Calculated properties

DFT (r2SCAN) predicts that substitutional Te on the W site at the maximum of the generalized stacking fault energy (GSFE) curve for 1/2[11-1] slip on the (112) plane in W [Im-3m] (remark: not checked against measurements) has a segregation energy (on the site nearest the fault plane, negative if bound) of -1.683 eV.
ωB97M-V//ωB97X-D3(BJ) predicts that the gas-phase dissociative electron attachment e⁻ + Ru(allyl)Cl(CO) → RuCl(CO) + allyl⁻ (remark: not checked against measurements; a ground state's spin is unsure) has a thermochemical threshold energy at 0 K of 2.68 eV.